DFT results

crystal & space group & functional & E$_{f}$ [eV/atom] \\
\hline
LiAg$_{2}$TaTe$_{4}$ & P-42m & r2SCAN+rVV10 & -0.40 \\
KBSe$_{3}$ & Cc & GGA-PBEsol & -0.53 \\
LiCaVO$_{4}$ & Imma & r²SCAN & -2.85 \\
Tl$_{3}$Mg$_{2}$F$_{7}$ & I4/mmm & r²SCAN & -2.88 \\